DFT results

formula; symmetry; case; method; remark; lattice thermal conductivity (LTC) with 1 × 10^17 defects/cm^3 at T = 300 K [W m-1 K-1]; phononic thermal conductivity at 300 K with 1 × 10¹⁸ defects per cubic centimeter [W m-1 K-1]; lattice thermal conductivity at 300 K for a defect concentration of 1 × 10¹⁹ cm⁻³ [W m-1 K-1]; lattice contribution to the thermal conductivity at 300 K with 1 × 10²⁰ defects per cm³ [W m-1 K-1]
4H-SiC; P63mc; Li incorporated on the Si sublattice, 4H polytype, quasi-cubic Si site, charge q = 0, spin moment 3 μ_B, isotropic average; HSE06 (partly with r2SCAN force constants) + T-matrix and Boltzmann transport; "the same calculation in r2SCAN missed its lab check; leaves out scattering by the defect's spin or reorientation; the change in the bonds probably reaches beyond the atoms calculated; from a small supercell, whose images affect the defect strongly"; 470; 458; 375; 192